Calculated properties

1. CuGaS0.5Se1.5 (I-42d), random alloy: r²SCAN mixing energy 5.6 meV/atom, interaction parameter 0.060 eV per shared site, density 5.30 g/cm³, volume above Vegard's law 0.0 %
2. Cr1.25W3.75Si3 (I4/mcm, tetragonal), random solid solution: r²SCAN mixing energy 1.1 meV/atom, interaction parameter 0.009 eV per shared site, density 12.54 g/cm³, volume above Vegard's law 1.1 %
3. Hf3Ge1.5Si0.5 (P4/mbm, tetragonal), random solid solution: r²SCAN mixing energy 1.2 meV/atom, interaction parameter 0.016 eV per shared site, density 11.79 g/cm³, volume above Vegard's law 0.0 %
4. Pb0.733La0.267S (Fm-3m, cubic), random solid solution: r2SCAN+rVV10 (remark: The cell didn't keep the structure that is given, since its atoms lie 0.37 Å (rms) from their sites and it was strained by 5%, so its values are those of a distorted form) mixing energy 17.4 meV/atom, interaction parameter 0.178 eV per shared site, density 6.74 g/cm³, volume above Vegard's law 5.4 %
5. MgV1.5Cr0.5O4 (I41/a), random alloy: r2SCAN+U mixing energy 3.8 meV/atom, interaction parameter 0.071 eV per shared site, density 4.26 g/cm³, volume above Vegard's law 0.1 %
6. Ni0.25Mg1.75GeO4 (Fd-3m, cubic), random solid solution: r2SCAN+U mixing energy -2.8 meV/atom, interaction parameter -0.089 eV per shared site, density 4.59 g/cm³, volume above Vegard's law 0.0 %
7. La0.5Y0.5AgSb2 (P4/nmm), random alloy: r2SCAN+rVV10 mixing energy 5.4 meV/atom, interaction parameter 0.086 eV per shared site, density 7.63 g/cm³, volume above Vegard's law 0.1 %
8. Cd0.75Zn0.25S (P63mc, hexagonal), random solid solution: r2SCAN+rVV10 mixing energy 10.7 meV/atom, interaction parameter 0.114 eV per shared site, density 4.69 g/cm³, volume above Vegard's law -0.2 %
9. Fe0.733Ni0.267B (Cmcm), random alloy: r²SCAN mixing energy 18.9 meV/atom, interaction parameter 0.194 eV per shared site, net spin moment 0.66 μB/atom, density 6.99 g/cm³, volume above Vegard's law -0.1 %
10. Sc0.25Mn0.75B2 (P6/mmm, hexagonal), random solid solution: r²SCAN mixing energy 31.9 meV/atom, interaction parameter 0.510 eV per shared site, density 4.82 g/cm³, volume above Vegard's law 1.3 %
11. Y1.958Sb0.042O3 (Ia-3), random alloy: r²SCAN (remark: The cell didn't keep the structure that is given, since the atoms of one kind of site moved 0.13 Å together, so its values are those of a distorted form) mixing energy 3.4 meV/atom, interaction parameter 0.422 eV per shared site, density 5.04 g/cm³, volume above Vegard's law -0.2 %
12. TiZrCu (I4/mmm), random alloy: r²SCAN mixing energy 35.1 meV/atom, interaction parameter 0.211 eV per shared site, density 6.49 g/cm³, volume above Vegard's law 0.6 %